Within DFT (r2SCAN), Ta at the fcc Cu Σ5 (310)[001] symmetric tilt GB (area per solute atom of 0.81 nm²) (remark: not checked against measurements) is found to have a segregation energy to the free surface, referenced to a substitutional solute in bulk Cu, without solute migration to another surface site after cleavage (negative favours segregation) of 0.75 eV.